At the RPBE level, Cl transport along the Σ9 (114) symmetric [1-10]-tilt grain boundary in face-centered cubic Rh (remark: the same calculation in r2SCAN missed its lab check) shows an Em of the substitutional Cl–Rh vacancy pair along [1-10] of 1.44 eV, an Em of the substitutional Cl–Rh vacancy pair along [22-1] of 1.72 eV and an Em^[1-10] (Cl interstitial/interstitialcy) of 0.81 eV.